First-principles data

formula, symmetry, system, method, remark, result
titanium molybdenum sulfide (TiMoS4), Cm, "free-standing 2D crystal, N = 2 layers", rev-vdW-DF2, -, energy of cleavage 0.42 J/m²
Hf-Ti-Bi compound HfTiBi, Pnma, "(100) slab, 10.9 Å thin film", mTASK, -, calculated band gap E_g 0.00 eV
Ta-Ir-Rh compound TaIrRh, P63/mmc, "(10-10) slab, 11.4 Å thin film", vdW-DF2, doubtful: it includes the strain energy of another functional's geometry, surface energy σ 1.85 J/m²
yttrium ruthenium fluoride (Y2RuF2), I4/mmm, "(100) slab, 12.2 Å thin film", PBEsol, -, electron work function 3.36 eV
strontium iridium rhodium antimonide (Sr2IrRh4Sb3), P-4m2, "neutral missing Sb atom (5-fold site), 30-atom simulation cell, with respect to the elemental phases", HSE06, doubtful: it includes the strain energy of another functional's geometry, energy of formation 3.57 eV
Mo-Rh-Pt compound Mo2RhPt, P4/mmm, "neutral Pt antisite on the Mo site, 32-atom simulation cell", r2SCAN, -, density of states within about 0.4 eV of the Fermi energy 0.737 states/eV per atom
Y2CI2, P-3m1, -, rVV10, -, average electron effective mass 0.44 m_0
Sc2SbTe, P63/mmc, -, PBEsol, -, ΔE_f -1.15 eV/atom
TaSn3S8, P2/m, "Se substituting for S (site 1 of 4), 1 in 16", r²SCAN+D3(BJ), -, cell length a 6.421 Å; cell parameter along the b axis 3.619 Å; c lattice constant 11.76 Å; average distance from the dopant site to its 3 nearest neighbors 2.673 Å; volumetric strain based on volume per atom 1.151 %
Li-Ca-Bi compound LiCaBi, Pnma, "(100) slab, 11.5 Å thin film", r2SCAN, -, electron affinity χ 2.71 eV
PdPt3O2Cl4, C2/m, -, r2SCAN, -, average distance from Pd to its 2 nearest neighbors 2.036 Å; average distance from Pt to its 2 nearest neighbors 2.033 Å
lanthanum bismuth oxide (LaBiO3), Pnma, "(100) slab, 6.5 Å thin film", PBEsol, -, surface energy σ 0.70 J/m²
HfZr3Sb2As2, P3m1, -, rMS-RPBEl, -, density of states within about 0.4 eV of the Fermi energy 0.308 states/eV per atom
lutetium ruthenium germanide (Lu3Ru2Ge3), Cmcm, -, r²SCAN+SOC, -, density of states within about 0.4 eV of the Fermi energy 0.403 states/eV per atom
Ga8PAs4Sb3, Cm, "neutral P-on-Sb antisite (site 1 of 3), 32-atom cell", CAM-B3LYP+SOC, -, calculated largest energy gap near the Fermi level 2.869 eV; calculated occupied-unoccupied gap 2.869 eV
niobium telluride (Nb2Te), C2/m, "I replacing Te (site 2 of 2), 1 in every 12 substituted", r²SCAN-L, doubtful: it includes the strain energy of another functional's geometry, substitution energy 1.04 eV